Computed values

## Mg₂Ni₂Si₃ (space group No. 12)
GGA-PBEsol results
mean atomic volume: 13.9 Å^3/atom